First-principles data

With HSE06 hybrid DFT, we obtain for a platinum-on-aluminum substitution in 2H-AlN (minimum-energy configuration at every charge state) (remark: a doubtful electronic state; it may have changed its form; not checked against measurements) a change in formation energy at -2% biaxial strain in the (001) plane (charge -1, Fermi level at the valence band top) of 308 meV.

Calculations on interstitial O in 4H-SiC in P63mc (in its lowest form at each charge) with HSE06 hybrid DFT (remark: a charge isn't stable at this strain; not checked against measurements) yield a change in formation energy at -2% biaxial strain in the (001) plane (charge +1, Fermi level at the valence band top) of 605 meV.

With HSE06 hybrid DFT, we obtain for a cobalt interstitial defect in zinc-blende Si₀.₅Ge₀.₅ (ordered phase of the alloy, minimum-energy defect configuration at each q) (remark: the spin is unsure; a charge isn't stable at this strain; not checked against measurements) a change in formation energy at -2% biaxial strain in the (001) plane (charge 0) of 33 meV and a change in formation energy at +2% biaxial strain in the (001) plane (charge 0) of -123 meV.